DFT results

r2SCAN run on Ag at the Σ5 (310)[001] symmetric tilt grain boundary in fcc Cu, substituting for Cu 1.6 Å from the boundary plane, one solute atom per 0.81 nm² (remark: this method missed its lab check) finished: ΔE_seg (bulk Cu substitutional reference, negative = exothermic segregation) = -0.23 eV